We ran PET-OMat-S (machine-learned potential) on Na2MgH4 (I4/mmm) (remark: without LO-TO splitting) and found that its top zone-centre optical mode is 1460 cm-1. We ran GGA-PBEsol on AuTa4C2As (P-6m2) (+1.6% biaxial strain in the (0001) plane) and found that its computed band gap Eg is 0.00 eV. We ran HSE on Ga2S3 (I4_1md) (-1% uniaxial strain along [001]) and found that its average lateral strain is 0.209 %. We ran GGA-PBEsol on Ti2PbGeO6 (Fm-3m) (at 8 GPa) and found that its computed Eg (direct) is 1.720 eV. When Pd2CaSiP (I4mm) is calculated with PET-OMat-S (machine-learned potential), the K0 is 107 GPa. We ran r²SCAN on LiCo2Si (Fm-3m) and found that its heat of formation is -0.31 eV atom⁻¹. We ran r²SCAN on Cr2W4NbZrN4 (I4mm) (+1.2% uniaxial strain along [001]) and found that its average lateral strain is -0.258 %. When ordered In0.2Ga0.8P0.4As0.6 (Imm2) is calculated with HSE, the computed Eg (direct) is 1.435 eV. When Sb4Te2S (R-3m) is calculated with vdW-DF-cx, the atomic volume is 29.3 Å3/atom. When B2Sc3N4P (I-4m2) is calculated with rMS-RPBEl, the conduction-band effective mass is 0.54 m_0. When RuTiSr8O12 (R-3) is calculated with HSE, the maximum site-projected spin moment is 1.574 μ_B. When NbO (Pm-3m) (+2.25% shear strain between [001] and [110]) is calculated with r²SCAN, the computed band gap Eg is 0.00 eV. Measurements on unstrained NbO (NaCl type, Pm-3m) find a band gap of 0 eV (a metal, no gap). When ordered SnTaSe3.5Te0.5 (Pm) is calculated with rev-vdW-DF2, the heat of formation is -0.46 eV atom⁻¹. We ran HLE16 on lithium niobate-type TiMgO3 (-2% biaxial strain in the (0001) plane) and found that its computed Eg (direct) is 3.436 eV. Experiment gives unstrained TiMgO3 (geikielite, R-3) a band gap of 3.7 eV. We ran M05-2X on ordered Mg0.5Zn0.5S (Pmc2_1) (-1.2% uniaxial strain along [010]) and found that its computed band gap Eg is 6.05 eV. When Sn2InCuO6 (R3) is calculated with r²SCAN, the lattice parameter along the a axis is 5.405 Å, the c is 14.73 Å, the mass density is 6.839 g cm⁻³, the average distance from each atom to its closest neighbor is 2.047 Å, the minimum distance from Sn to its nearest neighbors is 2.034 Å and the distance from tin to the furthest atom in its first coordination sphere is 2.135 Å. We ran r²SCAN on WNb2Ge2Si4 (C2/m) and found that its atomic volume is 14.8 Å3/atom. When W7Nb (P4/mmm) (at 16 GPa) is calculated with HISS+SOC, the computed band gap Eg is 0.00 eV. We ran EV93 on SnBa6O8 (Fm-3m) (-1.5% biaxial strain in the (001) plane) and found that its computed band gap Eg is 1.91 eV. When Zr2N2Te (Immm) is calculated with SCAN+rVV10 (remark: doubtful: it includes the strain energy of another functional's geometry), the heat of formation is -1.67 eV atom⁻¹. We ran rVV10 on RuTa5 (Cmmm) (+4.5% shear strain between [010] and [100]) and found that its DOS within ~0.2 eV of EF is 0.794 states/eV per atom, its strain energy is 8.276 meV per atom and its shear stress component is 3.546 GPa. When ordered In0.6Ga0.4As (C2) is calculated with SevenNet-l3i5 (machine-learned potential), the Debye temperature (elastic) is 242.3 K. We ran r²SCAN on SnHgCuAgSe4 (Aem2) and found that its DOS within ~0.4 eV of EF is 0.225 states/eV per atom and its total energy with respect to the I-4-ordered phase is 52.92 meV per atom. When 15R-SiC (+0.75% shear strain between [11-20] and [1-100]) is calculated with r²SCAN (remark: doubtful), the conduction-band effective mass is 0.35 m_0. In experiments on unstrained SiC (15R, R3m), the electron mass is 1 m_e. We ran SG4 on CdLi2SiS2Te2 (C2) and found that its heat of formation is -0.67 eV atom⁻¹. We ran r²SCAN on RhRuTi6 (I4/mmm) and found that its DOS within ~0.2 eV of EF is 1.171 states/eV per atom, its GH is 69.67 GPa, its Hill Young's modulus EH is 181.2 GPa, its elastic stiffness c11 is 232.9 GPa, its elastic stiffness c12 is 133.9 GPa and its elastic stiffness c13 is 108.2 GPa. We ran HSE12s on MoW2S4Te2 (Cm) and found that its computed band gap Eg is 1.14 eV. When Y3Cu4Ge4 (Immm) (+3% uniaxial strain along [001]) is calculated with r²SCAN, the lattice parameter along the a axis is 4.168 Å, the b-axis lattice constant is 6.581 Å, the c is 14.29 Å, the mass density is 6.874 g cm⁻³, the average distance from each atom to its closest neighbor is 2.622 Å and the minimum distance from Cu to its nearest neighbors is 2.480 Å. We ran r²SCAN on Ga4N3P (Cm) and found that its atomic volume is 13.4 Å3/atom. We ran rVV10 on C12H10P2Te2 (P1) (at 2 GPa) and found that its atomic volume is 11.8 Å3/atom. When Ni3Co3FeMn (Cccm) is calculated with GGA-PBEsol, the total energy with respect to the C2/m-ordered phase is 3.469 meV per atom, the Poisson's ratio νH in the Hill approximation is 0.263, the polycrystalline longitudinal elastic wave velocity vl is 6.031 km/s, the isotropic aggregate VS is 3.420 km/s and the Debye temperature (elastic) is 515.6 K. We ran HSE12s on SnTi3 (Pm-3m) (+0.8% biaxial strain in the (001) plane) and found that its atomic volume is 17.9 Å3/atom.